tetragonal K3 P4 Ru4 (space group I4/mmm, no. 139) by r2SCAN -> rigidity modulus 17 GPa, Young's modulus of elasticity 42 GPa
MgB2O4 (space group Ama2) by r2SCAN -> rigidity modulus 120 GPa, Young's modulus of elasticity 294 GPa
trigonal Ce1 Li2 N2 (space group P-3m1, no. 164) by r2SCAN -> rigidity modulus 67.9 GPa, Young's modulus of elasticity 171 GPa
monoclinic B1 Na3 S3 (space group Cc, no. 9) by PBE -> rigidity modulus 8.4 GPa, Young's modulus of elasticity 21 GPa
orthorhombic Pt1 Sc1 (space group Pnma, no. 62) by r2SCAN -> rigidity modulus 39 GPa, Young's modulus of elasticity 106 GPa
hexagonal O2 S1 Sc2 (space group P63/mmc, no. 194) by PBE -> rigidity modulus 67 GPa, Young's modulus of elasticity 174 GPa
tetragonal B1 Fe1 Ho1 S1 (space group P4/nmm, no. 129), no spin by PBE -> rigidity modulus 62 GPa, Young's modulus of elasticity 151 GPa
antiperovskite Sm3InN by PBE -> rigidity modulus 57 GPa, Young's modulus of elasticity 138 GPa
cubic As1 Au1 Ba2 (space group Fm-3m, no. 225) by r²SCAN+rVV10 -> rigidity modulus 24.2 GPa, Young's modulus of elasticity 60.8 GPa
trigonal Ca1 Cu2 Gd1 Ge2 (space group P-3m1, no. 164) by r2SCAN -> rigidity modulus 41 GPa, Young's modulus of elasticity 103 GPa
tetragonal Al1 Gd1 Si1 (space group I41md, no. 109) by r2SCAN -> rigidity modulus 62.2 GPa, Young's modulus of elasticity 152 GPa
orthorhombic B2 Ce1 Fe1 (space group Pnma, no. 62) by r2SCAN -> rigidity modulus 109 GPa, Young's modulus of elasticity 270 GPa
Cu3Au-type PtCu3 by r2SCAN -> rigidity modulus 61 GPa, Young's modulus of elasticity 166 GPa
trigonal Ca1 F6 Na1 Y1 (space group P312, no. 149) by r2SCAN -> rigidity modulus 25 GPa, Young's modulus of elasticity 65 GPa
monoclinic F6 La1 Lu1 (space group P21/m, no. 11) by r2SCAN -> rigidity modulus 41 GPa, Young's modulus of elasticity 109 GPa
tetragonal Ag1 S1 Tl1 (space group P4/nmm, no. 129) by r²SCAN+rVV10 -> rigidity modulus 6 GPa, Young's modulus of elasticity 17 GPa
ScZrS2 (space group P63/mmc), no spin by r2SCAN -> rigidity modulus 86 GPa, Young's modulus of elasticity 211 GPa
ZrPt (space group Cmcm) by r2SCAN -> rigidity modulus 59 GPa, Young's modulus of elasticity 159 GPa
tetragonal Eu1 Os2 P2 (space group I4/mmm, no. 139) by r2SCAN -> rigidity modulus 60 GPa, Young's modulus of elasticity 149 GPa
LiAlO2 (space group P2/m) by r2SCAN -> rigidity modulus 133 GPa, Young's modulus of elasticity 319 GPa
orthorhombic Rh1 Ru3 Si4 Sr2 (space group C222, no. 21) by r2SCAN -> rigidity modulus 68 GPa, Young's modulus of elasticity 161 GPa
monoclinic Cs1 La2 Na1 O4 (space group P21/m, no. 11) by r²SCAN+rVV10 -> rigidity modulus 28.6 GPa, Young's modulus of elasticity 75.3 GPa
tetragonal Ir1 Si1 Sr1 (space group P4/nmm, no. 129) by r2SCAN -> rigidity modulus 36 GPa, Young's modulus of elasticity 85 GPa
tetragonal Ga2 Mg1 Sc2 (space group P4/mbm, no. 127) by r2SCAN -> rigidity modulus 46 GPa, Young's modulus of elasticity 115 GPa
monoclinic Ir1 S1 Sn1 (space group P21/c, no. 14) by r²SCAN+rVV10 -> rigidity modulus 91 GPa, Young's modulus of elasticity 226 GPa
TiFeSi (space group P-62m), no spin by PBE -> rigidity modulus 95 GPa, Young's modulus of elasticity 243 GPa
monoclinic B3 O5 Tl1 (space group C2/c, no. 15) by r²SCAN+rVV10 -> rigidity modulus 48 GPa, Young's modulus of elasticity 120 GPa
Li2CdSnS4 (space group Pmn21) by r²SCAN+rVV10 -> rigidity modulus 16 GPa, Young's modulus of elasticity 42 GPa
hexagonal Ca1 Si1 Zn1 (space group P63/mmc, no. 194), no spin by r2SCAN -> rigidity modulus 50 GPa, Young's modulus of elasticity 117 GPa
NaAgMoO4 (space group Imma) by r2SCAN -> rigidity modulus 21.7 GPa, Young's modulus of elasticity 59 GPa
schiavinatoite (NbBO4) by r2SCAN -> rigidity modulus 158 GPa, Young's modulus of elasticity 399 GPa
Ti3Ir (space group Cccm), no spin by PBE -> rigidity modulus 21 GPa, Young's modulus of elasticity 59 GPa